Calculated properties

formula	space group	functional	calculated minimum direct band gap [eV]
C12H10CdN2O8	P2/c	r2SCAN+rVV10	2.68